| crystal | symmetry | system | theory | result |
|---|---|---|---|---|
| beta-Si3N4 | P63/m | interstitial Si, charge +3, spin 1/2, about Cs symmetry | r2SCAN on HSE06 geometries | net spin on all the N atoms 0.42 electrons; net spin on all the Si atoms 0.58 electrons |
| Si2N2O | Cmc21 | vacancy of O next to a vacancy of O, charge -1, spin 1/2, about Cs symmetry | DD-PBE0 on HSE06 geometries | net spin on all the N atoms 0.26 electrons; net spin on all the O atoms 0.03 electrons; net spin on all the Si atoms 0.72 electrons |
| rutile SnO2 | - | N dopant on an O site, 0 charge state, S = 1/2, near-C2v symmetry | PBEsol on HSE06 geometries | net spin on all the N atoms 0.86 electrons; net spin on all the O atoms 0.16 electrons; net spin on all the Sn atoms -0.01 electrons |